Calculations on the L12 TiIr3 (111) surface in No. 221 with r²SCAN yield an adsorption energy of whole H2O in r2SCAN of -0.80 eV. Calculations on Sc2PtSi3 in Fmmm with r²SCAN yield an elongation of the equilibrium shape of 1.01, a flatness of the equilibrium shape of 1.06, a mean surface energy of the equilibrium shape of 1.225 J/m², a formation energy of a 5 nm particle of -0.747 eV per atom and a sphericity of the equilibrium shape of 0.92.